With GGA-PBEsol, we obtain for ordered Hf1.5Zr0.5C (#6) (uniaxial ε_[010] = +2%, ε⊥ = 0) a calculated band gap of 0.0 eV.
Calculations on In2AlGa3Se6 (#1) (ordered, space group P1) with M06-2X yield a calculated band gap of 3.8 eV.
With r2SCAN+rVV10, we obtain for RaSr2RhO5 (#71) a calculated band gap of 0.0 eV.
Calculations on Lu2SSe2 (C2/m) (C2/m order) with DD-RSH-CAM yield a calculated band gap of 2.6 eV.